HSEsol predicts that a sheet of HfVTe4 has a largest single-site spin moment (m_max) of 1.833 Bohr magnetons.
PW91 gives an ultrathin sheet of Ge2MoCrTe6 (+2% uniaxial strain in its plane, at right angles to a shortest lattice vector) a largest single-site spin moment (m_max) of 3.348 Bohr magnetons, a strain energy E_s of 2.698 meV atom⁻¹ and an in-plane uniaxial stress (+ tensile, − compressive) of 0.999 N/m.